Calculated properties

Within HSE06-D3(BJ)//r²SCAN+rVV10, the reaction Mo(NtBu)2(NMe2)* + H2 → MoH(NtBu)2* + HNMe2 on amorphous Si3N4 with 4.3 NH2 and 4.3 NH per nm², carrying the product of N-H* + Mo(NtBu)2(NMe2)2 → N-Mo(NtBu)2(NMe2)* + HNMe2 (2.33 nm² supercell) (remark: not checked against measurements; its edge-sharing tetrahedra may be unusually reactive; one patch of a glass that a learned potential made; the reference surface relaxed to a lower form; the slab has a lower form) is found to have a transition-state energy relative to the separated reactants of 1.27 eV, a reaction energy to the adsorbed products, relative to the separated reactants of 0.09 eV, a ΔEr for non-interacting reactants going to non-interacting products of 0.65 eV and an energy cost of desorbing the volatile by-product of 0.56 eV. Within optB88-vdW//r²SCAN+rVV10, the reaction [C6H4N3]* + RuO4 → [C6H4N3]O2RuO2* at a full inhibitor layer of benzotriazole (bound by benzotriazole + OH* → C6H4N3* + H2O; 2.1 per nm²), less one molecule per cell, on a-SiO₂ slab with 4.1 surface OH per nm² (1.45 nm² supercell) (remark: not checked against measurements; a higher saddle may lie on the way; an unconfirmed saddle; one patch of a glass that a learned potential made; the reference layer relaxed to a lower form; the slab has a lower form) is found to have a transition-state energy relative to the separated reactants of 0.20 eV and an energy barrier with respect to the adsorbed state of 0.77 eV. The reaction HfCl4 → HfCl3* + Cl* at a full inhibitor layer of 3-hexyne (bound by hexyne → C6H9* + ½ H2; 2.8 per nm²), less one molecule per cell, on bare TiN(100) surface (1.78 nm² supercell) was studied in optB88-vdW//r²SCAN+rVV10 (remark: not checked against measurements; its electronic state is in doubt), where its transition-state energy relative to the separated reactants equals -0.98 eV, its energy barrier with respect to the adsorbed state equals 0.86 eV, its shift of the transition-state energy by the inhibitor, inhibited less uninhibited surface, each at its best site equals 0.86 eV and its reaction energy to the adsorbed products, relative to the separated reactants equals -1.00 eV. Within optB88-vdW//r²SCAN+rVV10, the reaction Ru(chd)(CO)3 → Ru(chd)(CO)2* + CO* (Ru(chd)(CO)3 = tricarbonyl(1,3-cyclohexadiene)ruthenium) at a full inhibitor layer of (dimethylamino)trimethylsilane (bound by SiMe3(NMe2) → SiC5H14N* + ½ H2; 1.9 per nm²) on bare Ru(0001) (1.57 nm² cell) (remark: not checked against measurements; the inhibitors move aside, over an unknown barrier; the top may be a constrained point on the way into the layer) is found to have a transition-state energy relative to the separated reactants of -0.51 eV and a shift of the transition-state energy by the inhibitor, inhibited less uninhibited surface, each at its best site of 2.72 eV.